DFT results

ordered GaAs$_{0.25}$P$_{0.75}$ [P$\bar{4}$3m]
functional: r²SCAN
one-dimensional r.m.s. amplitude of vibration of gallium atoms at 298 K: 0.084 angstrom
one-dimensional r.m.s. amplitude of vibration of arsenic atoms at 298 K: 0.078 angstrom
one-dimensional r.m.s. amplitude of vibration of phosphorus atoms at 298 K: 0.078 angstrom

Sr4HfO6 [R-3c], electrons
functional: r2SCAN + spin-orbit coupling
S (300 K, doping 1e+18 cm⁻³): -700 μV/K
S (300 K, doping 1e+19 cm⁻³): -502 μV/K
S (300 K, doping 1e+20 cm⁻³): -303 μV/K
S (300 K, doping 1e+21 cm⁻³): -110 μV/K

Ag$_3$SnCl$_2$F$_6$ [C2/m]
functional: r²SCAN
average on-site force constant of Ag: 71 N/m
average on-site force constant of Sn: 517 N/m
average on-site force constant of Cl: 69 N/m
average on-site force constant of F: 111 N/m

wurtz-stannite AgCd$_2$GaSe$_4$ [Pmn2$_1$], conduction electrons
functional: r2SCAN + spin-orbit coupling
S (600 K, doping 1e+18 cm⁻³): -299 μV/K
S (600 K, doping 1e+19 cm⁻³): -129 μV/K

1T-VSe$_2$ [P$\bar{3}$m1]
functional: r2SCAN+rVV10
net spin moment: 0.36 μB per atom

Y3Rh2PdSn3 [P-62m]
functional: PBEsol + spin-orbit coupling
resistivity ρ$_a$ at T = 300 K: 54 uOhm cm
electrical resistivity along the c axis at 300 K: 17 uOhm cm

ThGeS [I4/mmm]
functional: HSE06 + spin-orbit coupling
Seebeck coefficient at zero doping and 300 K with 1/τ(E) ∝ DOS(E): 32 μV/K
Seebeck coefficient at zero doping and 600 K with 1/τ(E) ∝ DOS(E): 48 μV/K
Seebeck coefficient at zero doping and 900 K with 1/τ(E) ∝ DOS(E): 51 μV/K

Na$_2$MgSiO$_4$ [Pc], temp. 300 K
functional: r²SCAN
κ$_L$ ∥ a (within one 100 nm grain): 3.9 W m-1 K-1
grain-interior phonon thermal conductivity parallel to b at 100 nm grain size: 3.3 W m-1 K-1
lattice contribution to the thermal conductivity along c within one grain of size 100 nm: 4.5 W m-1 K-1

intermetallic LaMg$_3$Bi$_3$ [R$\bar{3}$]
functional: r2SCAN + spin-orbit coupling
remark: The undoped crystal's own electrons and holes change the coefficient by 10 μV/K or more up to 10¹⁸ per cm³ at 600 K and up to 10¹⁹ at 900 K, and the second set's often at heavier doping and lower temperature too. Those values hang on the gap, and on giving electrons and holes the same relaxation time. r2SCAN usually makes a gap too narrow. HSE06 gives these bands a gap of 0.48 eV
Seebeck coefficient at zero doping and 300 K with 1/τ(E) ∝ DOS(E): 850 μV/K
Seebeck coefficient at zero doping and 600 K with 1/τ(E) ∝ DOS(E): 445 μV/K
Seebeck coefficient at zero doping and 900 K with 1/τ(E) ∝ DOS(E): 306 μV/K

copper magnesium vanadium oxide CuMgVO$_4$ [Cmcm], conduction electrons
functional: r2SCAN + spin-orbit coupling
remark: The undoped crystal's own electrons and holes change the coefficient by 10 μV/K or more up to 10¹⁸ per cm³ at 900 K, and the second set's often at heavier doping and lower temperature too. Those values hang on the gap, and on giving electrons and holes the same relaxation time. r2SCAN usually makes a gap too narrow. HSE06 gives these bands a gap of 2.62 eV; The electrons are so heavy that they may hop rather than move in bands, which the calculation assumes
S (900 K, doping 1e+18 cm⁻³): -383 μV/K
S (900 K, doping 1e+19 cm⁻³): -644 μV/K
S (900 K, doping 1e+20 cm⁻³): -455 μV/K
S (900 K, doping 1e+21 cm⁻³): -257 μV/K

Mg2Si2As3P [C2]
functional: r2SCAN + spin-orbit coupling
n$_i$ at 900 K: 4.4e+15 per cm³

CaB$_2$S$_4$ [Cccm], temp. 300 K
functional: r²SCAN
phonon frequency at 50% of cumulative κ$_{lat}$ (grain size 100 nm): 141 cm^-1
phonon frequency at 90% of cumulative κ$_{lat}$ (grain size 100 nm): 286 cm^-1

YGaO3 [C2/c]
functional: r²SCAN
maximum phonon frequency: 768 cm^-1
frequency of the highest longitudinal optical (LO) mode at the Γ point: 753 cm^-1
first moment of the normalized phonon density of states: 350 cm^-1
Debye temperature θ$_D$ from the average phonon frequency: 671 K
largest phonon DOS gap: 27 cm^-1
E$_{ZPE}$: 65.0 meV/atom

indium aluminum sulfide InAlS$_3$ [Cmc2$_1$]
functional: r2SCAN and r2SCAN+rVV10
high-frequency dielectric constant: 5.45
ε$_{ionic}$: 4.29
refractive index n: 2.34
linear birefringence: 0.232
sub-bandgap reflectance: 0.160
clamped-ion polarisability: 15.9 Å³ per formula unit

CaAl$_{12}$Si$_4$O$_{27}$ [P$\bar{3}$]
functional: r²SCAN
u$_{rms}$,∥c(O, 298 K): 0.061 angstrom
rms vibrational amplitude of oxygen in a direction perpendicular to c at 298 K: 0.059 angstrom

barium gadolinium fluoride BaGdF$_5$ [C2/c]
functional: r²SCAN
square root of the a-axis mean-square displacement of Ba at 298 K: 0.086 angstrom
root mean square displacement (RMSD) of Ba along the crystallographic b axis at 298 K: 0.095 angstrom
u$_{rms}$,∥c(Ba, 298 K): 0.102 angstrom
square root of the a-axis mean-square displacement of Gd at 298 K: 0.077 angstrom
root mean square displacement (RMSD) of Gd along the crystallographic b axis at 298 K: 0.079 angstrom
u$_{rms}$,∥c(Gd, 298 K): 0.077 angstrom

Al$_3$O$_3$N [Pnma]
functional: r²SCAN
electron Fröhlich coupling constant: 1.38
electron-polaron binding energy E$_b$: 146 meV
electron polaron effective mass: 0.49 m0
Fröhlich polaron coupling constant for holes: 3.26
E$_{bind}$ of the hole polaron: 355 meV
averaged LO-phonon energy E$_{LO}$: 104 meV

FeSi-type OsSi
functional: r²SCAN
average on-site force constant of Os: 347 N/m
average on-site force constant of Si: 229 N/m

BaAg$_2$CuV$_2$O$_8$ [P$\bar{1}$]
functional: r2SCAN and HSE06
highest LO frequency of the IR-active modes: 926 cm^-1

Zr$_2$SnC MAX phase
functional: r²SCAN
one-dimensional r.m.s. amplitude of vibration of zirconium atoms at 0 K: 0.033 angstrom
one-dimensional r.m.s. amplitude of vibration of tin atoms at 0 K: 0.038 angstrom
one-dimensional r.m.s. amplitude of vibration of carbon atoms at 0 K: 0.054 angstrom

praseodymium gold germanide PrAuGe [P6$_3$mc], conduction electrons
functional: r2SCAN + spin-orbit coupling
remark: The undoped crystal's own electrons and holes change the coefficient by 10 μV/K or more up to 10²¹ per cm³ at 300 K, up to 10²¹ at 600 K and up to 10²¹ at 900 K, and the second set's often at heavier doping and lower temperature too. Those values hang on the overlap, and on giving electrons and holes the same relaxation time. r2SCAN can close a real gap. In the DFT code and without spin-orbit coupling, HSE06 gives these bands no gap
S (600 K, doping 1e+18 cm⁻³): -12 μV/K
S (600 K, doping 1e+19 cm⁻³): -12 μV/K
S (600 K, doping 1e+20 cm⁻³): -13 μV/K
S (600 K, doping 1e+21 cm⁻³): -19 μV/K

InS [R3m]
functional: r²SCAN
remark: signs depend on the cell's orientation
electronic term of the EO tensor element r$_{33}$: 3.16 pm/V
electronic term of the EO tensor element r$_{22}$: 0.70 pm/V
electronic term of the EO tensor element r$_{51}$: 1.37 pm/V
electronic term of the EO tensor element r$_{13}$: 1.55 pm/V

Cd2P3Cl [C2/c]
functional: r²SCAN
high-frequency dielectric constant: 7.61
ε$_{ionic}$: 5.86
refractive index n: 2.76
linear birefringence: 0.238
sub-bandgap reflectance: 0.219
clamped-ion polarisability: 22.3 Å³ per formula unit

potassium scandium vanadium oxide K$_3$ScV$_2$O$_8$ [P$\bar{3}$m1], conduction electrons
functional: HSE06 + spin-orbit coupling
S (600 K, doping 1e+18 cm⁻³): -703 μV/K
S (600 K, doping 1e+19 cm⁻³): -505 μV/K
S (600 K, doping 1e+20 cm⁻³): -309 μV/K
S (600 K, doping 1e+21 cm⁻³): -132 μV/K

Ti2Si2O7 [C2/m]
functional: r2SCAN+U
remark: has imaginary modes; without LO-TO splitting
highest phonon wavenumber at q = 0 (without LO–TO splitting): 1173 cm^-1

samarium tin sulfide Sm$_2$SnS$_5$ [Pbam], temp. 600 K
functional: r²SCAN
phonon thermal conductivity: 1.8 W m-1 K-1
isotopically pure κ$_{ph}$: 1.8 W m-1 K-1
phonon thermal conductivity for a grain size of 100 nm: 1.5 W m-1 K-1
lattice thermal diffusivity: 0.93 mm²/s
volumetric specific heat at constant volume: 1.88 MJ/(m³ K)
heat-capacity-weighted anharmonic linewidth (% of frequency): 4.0

calcium silver scandium telluride Ca$_2$AgScTe$_4$ [P2/m]
functional: r2SCAN + spin-orbit coupling
remark: The undoped crystal's own electrons and holes change the coefficient by 10 μV/K or more up to 10¹⁹ per cm³ at 600 K and up to 10²⁰ at 900 K, and the second set's often at heavier doping and lower temperature too. Those values, of which some even have their sign reversed, hang on the gap, and on giving electrons and holes the same relaxation time. r2SCAN usually makes a gap too narrow. HSE06 gives these bands a gap of 0.77 eV
undoped electrical conductivity normalised by relaxation time τ (third principal axis, 300 K): 0.00081 ×10¹⁸ per Ω m s
undoped electrical conductivity normalised by relaxation time τ (third principal axis, 600 K): 0.047 ×10¹⁸ per Ω m s
undoped electrical conductivity normalised by relaxation time τ (third principal axis, 900 K): 0.22 ×10¹⁸ per Ω m s

RaPbSi$_2$O$_6$ [Cmcm]
functional: r²SCAN
one-dimensional r.m.s. amplitude of vibration of radium atoms at 298 K: 0.090 angstrom
one-dimensional r.m.s. amplitude of vibration of lead atoms at 298 K: 0.090 angstrom
one-dimensional r.m.s. amplitude of vibration of silicon atoms at 298 K: 0.079 angstrom
one-dimensional r.m.s. amplitude of vibration of oxygen atoms at 298 K: 0.120 angstrom

strontium palladium oxide Sr$_2$PdO$_3$ [Immm]
functional: r²SCAN
Δa/a$_0$ in percent at a ΔV/V$_0$ of 1%: 0.54
axial strain ε$_b$ (%) at a volume strain of 1%: 0.22
Δc/c$_0$ in percent at a ΔV/V$_0$ of 1%: 0.24

Nd$_4$N$_2$Te$_3$ [Pnma], temp. 300 K
functional: r2SCAN+rVV10
phonon thermal conductivity: 1.2 W m-1 K-1
isotopically pure κ$_{ph}$: 1.2 W m-1 K-1
phonon thermal conductivity for a grain size of 100 nm: 0.99 W m-1 K-1
lattice thermal diffusivity: 0.87 mm²/s
volumetric specific heat at constant volume: 1.38 MJ/(m³ K)
heat-capacity-weighted anharmonic linewidth (% of frequency): 1.8

lutetium magnesium selenide Lu$_2$MgSe$_4$ [Fd$\bar{3}$m]
functional: r2SCAN and r2SCAN+rVV10
highest LO frequency of the IR-active modes: 295 cm^-1

D024 HfPd3 [P63/mmc]
functional: r²SCAN
pressure coefficient of the highest-frequency mode: 2.7 cm-1/GPa
Grueneisen coefficient of the highest-lying vibrational mode: 2.40
lowest mode Grüneisen constant from 50 cm-1 upwards: 1.8
bulk modulus (K): 195 GPa